Computed values

r²SCAN gives the (-111) surface of Cd15Be8PdO24 (P1) a surface formation energy of 0.94 J/m^2.
r²SCAN predicts that the (210) surface of NdNiSb (F-43m) (no spin) has a surface formation energy of 1.24 J/m^2.
GGA-PBEsol gives the (100) surface plane of cubic Ti3GaC (Pm-3m) a surface formation energy of 2.08 J/m^2.
GGA-PBEsol gives the (110) surface plane of tetragonal HfCuGe (I4/mmm) a surface formation energy of 1.81 J/m^2.
r²SCAN predicts that the (101) surface plane of triclinic La27Ir17Zn (P1) has a surface formation energy of 0.78 J/m^2.
r²SCAN predicts that the (110) surface plane of tetragonal SnGe3 (P-4m2) has a surface formation energy of 0.93 J/m^2.
r²SCAN gives the (0001) surface plane of trigonal CaZn2Sb2 (P-3m1) a surface formation energy of 0.33 J/m^2.
r2SCAN+U predicts that the (010) surface of Ni5SnO4(BO3)2 (Pnma) has a surface formation energy of 1.39 J/m^2.
r²SCAN gives the (111) surface plane of pyrochlore Gd2Hf2O7 (remark: may be polar) a surface formation energy of 1.62 J/m^2.
r²SCAN predicts that the (110) surface plane of orthorhombic Ca2ZrO4 (Pbca) has a surface formation energy of 1.25 J/m^2.
r²SCAN predicts that the (102) surface plane of orthorhombic La3Ir2Cu (Pnma) has a surface formation energy of 0.94 J/m^2.
r2SCAN+rVV10 gives the (001) surface plane of orthorhombic Cs2Pd3Se4 (Fmmm) a surface formation energy of 0.17 J/m^2.
r²SCAN gives the (001) surface plane of triclinic NdIn3Al8Sb12 (P1) a surface formation energy of 0.63 J/m^2.
r2SCAN+U gives the (10-13) surface plane of trigonal YCrTeO6 (P-31c) (remark: may be polar) a surface formation energy of 1.37 J/m^2.
r²SCAN gives the (111) surface plane of cubic Sr6HfO8 (Fm-3m) a surface formation energy of 1.25 J/m^2.
r²SCAN gives the (010) surface plane of orthorhombic MnGa2F6 (Pnma) a surface formation energy of 0.39 J/m^2.